Computed values

wurtzite InAs, Cu on the In site (Cu_In), 1 in 18
functional: SCAN+rVV10
remark: doubtful: it includes the strain energy of another functional's geometry
ΔE_sub: 1.71 eV

Th3P4-type Pa3As4, Si on the As site (Si_As), 1 in 16
functional: hybrid DFT (HSE06)
remark: doubtful: it includes the strain energy of another functional's geometry
ΔE_sub: 1.18 eV

cubic Y12Ni6Sn in Im-3, No. 204, Pt on the Ni site (Pt_Ni), 1 in 12
functional: hybrid DFT (HSE06)
remark: doubtful: it includes the strain energy of another functional's geometry
ΔE_sub: -1.91 eV

Hf2Si in I4/mcm, Ga substituting for Hf, 1 in 16
functional: r2SCAN+rVV10
remark: doubtful: it includes the strain energy of another functional's geometry
ΔE_sub: 1.89 eV

monoclinic FeCo2NiB4 in Pm, No. 6, C on the B site (C_B) (site 3 of 4), 1 in 16
functional: AM05
remark: doubtful: it includes the strain energy of another functional's geometry
ΔE_sub: 2.20 eV

orthorhombic Ir5Al in Cmmm, No. 65, Pt on the Ir site (Pt_Ir) (site 1 of 3), 1 in 30
functional: DFT (PBEsol)
ΔE_sub: -0.29 eV

monoclinic La3NTe3 in C2/m, No. 12, P on the N site (P_N), 1 in 4
functional: optB88-vdW
remark: doubtful: it includes the strain energy of another functional's geometry
ΔE_sub: 2.34 eV

rhombohedral Pd3Ni3In14 in R3m, No. 160, Co on the Ni site (Co_Ni), 1 in 6
functional: DFT (PBEsol)
ΔE_sub: 0.57 eV